DFT results

crystal & system & functional & remark & result \\
\hline
Mg-doped, O-deficient Pca2_1 Hf$_{0.5}$Zr$_{0.5}$O$_{2}$ with Mg on 3.12% of cation sites and O vacancies on 1.56% (charge-compensating) plus 1.56% (uncompensated) of the O sites & stress-free, one quasi-random Zr16Hf15MgO62 cell, uniform polarization reversal through the tetragonal structure & PBEsol & not checked against measurements & ferroelectric switching barrier 49.9 meV per formula unit; energy offset of the reversed-polarization state from the starting state, without dopant migration 12.5 meV per formula unit; c-axis spontaneous polarization, half the polarization change on switching 50.7 μC/cm2 \\
Pca21-phase ZrO$_{2}$ doped with 3.12% Y and 3.12% Gd (cation-site basis) and containing 1.56% compensating O vacancies (O-site basis) & stress-free, one quasi-random Zr30YGdO63 cell, uniform polarization reversal with oxygen crossing the cation planes, through Pbcm & HSE06 on r2SCAN+rVV10 geometries & not checked against measurements & ferroelectric switching barrier 161.7 meV per formula unit \\
Hf$_{0.5}$Zr$_{0.5}$O$_{2}$:(Ge,Ti) in the polar Pca2₁ phase, on 3.12% and 3.12% of cation sites respectively & stress-free, one quasi-random Hf15Zr15GeTiO64 cell, lowest unconstrained path found for polarization reversal in 32 formula units & r2SCAN & not checked against measurements; may be too low; the saddle is unconfirmed & ferroelectric switching barrier 23.6 meV per formula unit \\
polar orthorhombic (Pca21) HfO2 with Al on 12.5% of the cation sites and compensating vacancies on 3.12% of the O sites & (001) film at -2% biaxial strain, one quasi-random Hf28Al4O62 cell, uniform polarization reversal with oxygen crossing the cation planes, through Pbcm & PBEsol & not checked against measurements; a more distorted form of the stress-free polar phase is lower & ferroelectric switching barrier 153.5 meV per formula unit; energy offset of the reversed-polarization state from the starting state, without dopant migration 10.6 meV per formula unit; c-axis spontaneous polarization, half the polarization change on switching 82.3 μC/cm2 \\
Zn-Ti co-doped wurtzite AlN with 16.7% Zn and 16.7% Ti on the cation sites & (0001) film at +2% biaxial strain, one quasi-random Al32Zn8Ti8N48 cell, lowest unconstrained path found for polarization reversal in 48 formula units & HSE06 on r2SCAN+rVV10 geometries & not checked against measurements & ferroelectric switching barrier 69.6 meV per formula unit \\
Mg-Ti co-doped wurtzite AlN with 8.33% Mg and 8.33% Ti on the cation sites & (0001) film at -2% biaxial strain, one quasi-random Al40Mg4Ti4N48 cell, uniform polarization reversal through the layered hexagonal structure & PBEsol & not checked against measurements & ferroelectric switching barrier 438.1 meV per formula unit; energy offset of the reversed-polarization state from the starting state, without dopant migration 5.5 meV per formula unit; c-axis spontaneous polarization, half the polarization change on switching 138.5 μC/cm2 \\
wurtzite Al0.75Sc0.25N with Zr on 6.25% of the cation sites and compensating vacancies on 2.08% of the cation sites & (0001) film at -3% biaxial strain, one quasi-random Al32Sc12Zr3N48 cell, uniform polarization reversal through the layered hexagonal structure & LDA & not checked against measurements & ferroelectric switching barrier 347.6 meV per formula unit; energy offset of the reversed-polarization state from the starting state, without dopant migration 9.0 meV per formula unit; c-axis spontaneous polarization, half the polarization change on switching 121.2 μC/cm2 \\
wurtzite AlN with Zn on 16.7% of the cation sites and Si on 16.7% of the cation sites & (0001) film at -3% biaxial strain, one quasi-random Al32Zn8Si8N48 cell, lowest unconstrained path found for polarization reversal in 48 formula units & PBEsol & not checked against measurements & ferroelectric switching barrier 98.0 meV per formula unit \\
polar orthorhombic (Pca21) ZrO2 with Y on 3.12% of the cation sites and Cl on 1.56% of the anion sites & stress-free, one quasi-random Zr31YO63Cl cell, uniform polarization reversal with the polar and spacer layers swapping roles & r2SCAN & not checked against measurements; another path to the same state is lower & ferroelectric switching barrier 68.8 meV per formula unit \\
polar orthorhombic Hf$_{0.5}$Zr$_{0.5}$O$_{2}$ (space group 29) with cation-site Tm at 6.25% and compensating O vacancies on 1.56% of the O sublattice & stress-free, one quasi-random Hf15Zr15Tm2O63 cell, lowest unconstrained path found for polarization reversal in 32 formula units & PBEsol & not checked against measurements & ferroelectric switching barrier 38.4 meV per formula unit \\
Ca-Nb co-doped wurtzite GaN with 25% Ca and 12.5% Nb on the cation sites & stress-free, one quasi-random Ga30Ca12Nb6N48 cell, uniform polarization reversal through the layered hexagonal structure & HSE06 on r2SCAN+rVV10 geometries & not checked against measurements & ferroelectric switching barrier 230.4 meV per formula unit \\
wurtzite GaN with Ca on 8.33% of the cation sites and Hf on 8.33% of the cation sites & (0001) film at -2% biaxial strain, one quasi-random Ga40Ca4Hf4N48 cell, uniform polarization reversal through the layered hexagonal structure & r2SCAN & not checked against measurements & ferroelectric switching barrier 531.4 meV per formula unit; energy offset of the reversed-polarization state from the starting state, without dopant migration 14.1 meV per formula unit; c-axis spontaneous polarization, half the polarization change on switching 131.8 μC/cm2 \\
polar orthorhombic (Pca21) ZrO2 with Y on 6.25% of the cation sites and Cl on 3.12% of the anion sites & stress-free, one quasi-random Zr30Y2O62Cl2 cell, uniform polarization reversal through the tetragonal structure & r2SCAN+rVV10 & not checked against measurements & ferroelectric switching barrier 68.2 meV per formula unit; energy offset of the reversed-polarization state from the starting state, without dopant migration 4.4 meV per formula unit; c-axis spontaneous polarization, half the polarization change on switching 51.4 μC/cm2 \\
Hf$_{0.5}$Zr$_{0.5}$O$_{2}$:(Y,P) in the polar Pca2₁ phase, on 6.25% and 6.25% of cation sites respectively & stress-free, one quasi-random Hf14Zr14Y2P2O64 cell, lowest unconstrained path found for polarization reversal in 32 formula units & r2SCAN & not checked against measurements; may be too low & ferroelectric switching barrier 106.4 meV per formula unit \\
HfO$_{2}$:(Si,Ti) in the polar Pca2₁ phase, on 3.12% and 3.12% of cation sites respectively & stress-free, one quasi-random Hf30SiTiO64 cell, lowest unconstrained path found for polarization reversal in 32 formula units & HSE06 on r2SCAN+rVV10 geometries & not checked against measurements & ferroelectric switching barrier 26.7 meV per formula unit \\
wurtzite Al$_{0.67}$Sc$_{0.33}$N with Hf on 4.17% of the cation sites and C on 4.17% of the anion sites & stress-free, one quasi-random Al30Sc16Hf2C2N46 cell, lowest unconstrained path found for polarization reversal in 48 formula units & PBEsol & not checked against measurements & ferroelectric switching barrier 49.6 meV per formula unit \\
Mg-doped, O-deficient Pca2_1 ZrO$_{2}$ with Mg on 3.12% of cation sites and O vacancies on 1.56% (charge-compensating) plus 1.56% (uncompensated) of the O sites & stress-free, one quasi-random Zr31MgO62 cell, lowest unconstrained path found for polarization reversal in 32 formula units & LDA & not checked against measurements; may be too high; a path that begins at a vacancy wasn't tried & ferroelectric switching barrier 29.8 meV per formula unit \\
ZrO$_{2}$:(La,V) in the polar Pca2₁ phase, on 9.38% and 9.38% of cation sites respectively & stress-free, one quasi-random Zr26La3V3O64 cell, lowest unconstrained path found for polarization reversal in 32 formula units & r2SCAN & not checked against measurements; the polar phase is strongly distorted & ferroelectric switching barrier 22.3 meV per formula unit \\
polar orthorhombic Hf$_{0.75}$Zr$_{0.25}$O$_{2}$ (space group 29) with cation-site Ca at 6.25% and compensating O vacancies on 3.12% of the O sublattice & stress-free, one quasi-random Hf23Zr7Ca2O62 cell, lowest unconstrained path found for polarization reversal in 32 formula units & PBEsol & not checked against measurements & ferroelectric switching barrier 27.9 meV per formula unit \\
Mg-Zr co-doped wurtzite Al$_{0.75}$Sc$_{0.25}$N with 4.17% Mg and 4.17% Zr on the cation sites & stress-free, one quasi-random Al32Sc12Zr2Mg2N48 cell, uniform polarization reversal through the layered hexagonal structure & r2SCAN+rVV10 & not checked against measurements & ferroelectric switching barrier 89.3 meV per formula unit; energy offset of the reversed-polarization state from the starting state, without dopant migration 11.9 meV per formula unit; c-axis spontaneous polarization, half the polarization change on switching 111.3 μC/cm2 \\
HfO$_{2}$:(Ba,Ta) in the polar Pca2₁ phase, on 6.25% and 12.5% of cation sites respectively & stress-free, one quasi-random Hf26Ta4Ba2O64 cell, uniform polarization reversal with the polar and spacer layers swapping roles & r2SCAN & not checked against measurements & ferroelectric switching barrier 25.8 meV per formula unit; energy offset of the reversed-polarization state from the starting state, without dopant migration -11.4 meV per formula unit; c-axis spontaneous polarization, half the polarization change on switching 46.2 μC/cm2 \\
ZrO$_{2}$:(Ga,V) in the polar Pca2₁ phase, on 3.12% and 3.12% of cation sites respectively & stress-free, one quasi-random Zr30GaVO64 cell, uniform polarization reversal with the polar and spacer layers swapping roles & r2SCAN+rVV10 & not checked against measurements & ferroelectric switching barrier 18.1 meV per formula unit; energy offset of the reversed-polarization state from the starting state, without dopant migration -1.0 meV per formula unit; c-axis spontaneous polarization, half the polarization change on switching 45.9 μC/cm2 \\
Sn-substituted Pca2₁ ZrO$_{2}$, 6.25% of cation sites & (111) film at -2% biaxial strain, one quasi-random Zr30Sn2O64 cell, uniform polarization reversal through the tetragonal structure & HSE06 on r2SCAN+rVV10 geometries & not checked against measurements & ferroelectric switching barrier 27.4 meV per formula unit \\
N-substituted o-HfO$_{2}$ (Pca2₁, polar) with N on 3.12% of anion sites and compensating vacancies on 1.56% of O sites & (111) film at 0% biaxial strain, Hf32O61N2 cell, uniform polarization reversal with oxygen crossing the cation planes, through Pbcm & LDA & not checked against measurements & ferroelectric switching barrier 181.6 meV per formula unit; energy offset of the reversed-polarization state from the starting state, without dopant migration 20.8 meV per formula unit; c-axis spontaneous polarization, half the polarization change on switching 67.1 μC/cm2 \\